We ran r2SCAN shifted to the HSE06 gap on tetragonal CsKPdH2 (space group I4mm, tetragonal) and found that its refractive index at long wavelengths is 2.15, its electronic permittivity is 4.61, its refractive index at 589 nm is 2.95, its birefringence at long wavelengths is 0.301, its birefringence at 589 nm is 1.245 and its onset of direct absorption at 1 per μm is 2.03 eV.